Compound, Space group, System, Method, Remark, Formation energy [eV]
C₃NNb₄, Fmm2, "neutral N on the C site (site 1 of 2), 24-atom supercell, elemental reference states", SevenNet-0 (machine-learned potential), -, -1.51
Mo3S4Te2, -, "neutral Mo vacancy (next to 3 S and 3 Te) in a sheet, 27-atom cell, from the pure elements", DFT-LDA, doubtful: it includes the strain energy of another functional's geometry, 5.09
wurtzite SeZn, -, "neutral Se vacancy, 36-atom simulation cell, Se-rich chemical potentials", SevenNet-0 (machine-learned potential), -, 3.67
In6GaSb, P-6m2, "neutral H interstitial, 24-atom cell, from the pure elements", SevenNet-l3i5 (machine-learned potential), -, 0.24
GeSi₈Sn₃, P31m, "neutral Si vacancy (next to 1 Ge and 3 Sn), 36-atom supercell, elemental reference states", PET-MAD-S 1.6 (machine-learned potential), -, 1.35
In3GaSe3S, P3m1, "neutral Ga interstitial, 32-atom cell, from the pure elements", r²SCAN+rVV10, doubtful: it includes the strain energy of another functional's geometry, 1.67
titanium molybdenum selenide TiMoSe₄, P6̄m2, "neutral Se vacancy (next to 3 Ti), 24-atom supercell, elemental reference states", DFT-LDA, -, 1.57
NbO₅Sb, Cc, "neutral O vacancy (next to 2 Sb), 28-atom supercell, elemental reference states", SevenNet-l3i5 (machine-learned potential), -, 2.11